Computed values

Task: estimate the r²SCAN+U+rVV10 result for KPbFe2I8 (P1).
Answer: effective mass of electrons 12.00 mₑ

Task: estimate the r²SCAN+rVV10 result for Zn$_2$Cd$_2$CsAs$_3$ (#99).
Answer: effective mass of electrons 0.22 mₑ

Q: What does r2SCAN give for barium orthogermanate (#62)?
A: The effective mass of electrons is 0.55 mₑ.

Task: estimate the r²SCAN+rVV10 result for Cd$_4$CsP$_3$ (#123).
Answer: effective mass of electrons 0.28 mₑ

Task: estimate the r²SCAN+rVV10 result for CsAlSe2 (C2/c).
Answer: effective mass of electrons 0.29 mₑ

Q: What does r²SCAN+rVV10 give for monoclinic C4H5ErN2O7S (P21/c, No. 14)?
A: The effective mass of electrons is 14.00 mₑ.

Task: estimate the r2SCAN result for Mg$_2$Ba$_2$RbF$_9$ (#160).
Answer: effective mass of electrons 0.50 mₑ

Q: What does r2SCAN give for GaAgKF$_6$ (#5)?
A: The effective mass of electrons is 18.00 mₑ.

Task: estimate the r2SCAN result for FrSiH$_3$ (#62).
Answer: effective mass of electrons 0.65 mₑ

Task: estimate the r2SCAN result for Ni$_3$Nb$_2$S$_8$ (#55).
Answer: effective mass of electrons 0.78 mₑ

Task: estimate the r2SCAN result for Al$_3$GdPb$_2$O$_8$ (#224).
Answer: effective mass of electrons 0.78 mₑ

Task: estimate the r²SCAN+U result for VSnZnF$_6$ (#163).
Answer: effective mass of electrons 0.64 mₑ

Task: estimate the r²SCAN+rVV10 result for DyRbS$_2$ (#166).
Answer: effective mass of electrons 0.53 mₑ

Q: What does r²SCAN+U give for RuFeBa$_2$O$_6$ (#225)?
A: The effective mass of electrons is 2.30 mₑ.

Task: estimate the r²SCAN+rVV10 result for OsKBr$_6$ (#166).
Answer: effective mass of electrons 4.10 mₑ

Q: What does r2SCAN give for NpCa$_2$O$_4$ (#55)?
A: The effective mass of electrons is 6.10 mₑ.

Task: estimate the r²SCAN+rVV10 result for TlSbO3 (P6322).
Answer: effective mass of electrons 1.70 mₑ

Task: estimate the r2SCAN result for elpasolite SmNaCs$_2$F$_6$.
Answer: effective mass of electrons 0.47 mₑ

Task: estimate the r²SCAN+U result for MnCoNaCl$_6$ (#15).
Answer: effective mass of electrons 8.50 mₑ

Q: What does r2SCAN give for InCa$_2$F$_7$ (#14)?
A: The effective mass of electrons is 0.63 mₑ.

Q: What does r2SCAN give for GaTlCs$_2$F$_6$ (#225)?
A: The effective mass of electrons is 1.20 mₑ.

Task: estimate the r²SCAN+rVV10 result for InSnF3 (Cmc21).
Answer: effective mass of electrons 0.60 mₑ

Task: estimate the r²SCAN+rVV10 result for MFM-300(V(III)) (C$_{16}$H$_8$O$_{10}$V$_2$).
Answer: effective mass of electrons 8.10 mₑ

Task: estimate the r²SCAN+rVV10 result for C$_5$H$_4$O$_2$S$_3$ (#14).
Answer: effective mass of electrons 3.60 mₑ

Q: What does r²SCAN+rVV10 give for AgC4N3 (Ima2)?
A: The effective mass of electrons is 7.30 mₑ.

Q: What does r2SCAN give for scandium oxide (#33)?
A: The effective mass of electrons is 7.10 mₑ.

Task: estimate the r2SCAN result for Ca2ZnO3 (Cmc21).
Answer: effective mass of electrons 0.43 mₑ

Task: estimate the r2SCAN result for TlP$_3$O$_9$ (#9).
Answer: effective mass of electrons 1.10 mₑ

Q: What does r²SCAN+rVV10 give for Sr4SiP4 (P42/nmc)?
A: The effective mass of electrons is 0.68 mₑ.

Q: What does r²SCAN+rVV10 give for monoclinic MgRbScSe3 (P21/m)?
A: The effective mass of electrons is 1.00 mₑ.

Task: estimate the r²SCAN+rVV10 result for α-cesium antimony chloride (#164).
Answer: effective mass of electrons 0.83 mₑ

Q: What does r2SCAN give for Tb$_2$SrS$_4$ (#62)?
A: The effective mass of electrons is 0.55 mₑ.